First-principles data

Within r²SCAN, Bi3InGa2N6 [P3m1] is found to have an E_f of 0.32 eV/atom.
Y2Hf2O5Se2 [No. 139] (under 4 GPa pressure) was studied in HSE06, where its calculated minimum vertical band gap equals 2.939 eV.
Within LDA, InGaN2 [No. 156] (-4.5% uniaxial deformation along [1-100]) is found to have a lowest zone-center optical phonon frequency (negative if imaginary) of 96.08 cm⁻¹.
Within RPBE, BaCaHfTiO6 [F-43m] is found to have an effective mass of electrons of 0.70 m0.